Computed values

When the reaction CH2NC(CH3)NC* + O* → CHNC(CH3)NC* + OH* on the Ru(0001) surface is calculated with optB88-vdW//rev-vdW-DF2 (remark: not checked against measurements), the reaction energy at infinite separation of the adsorbed species is 0.44 eV.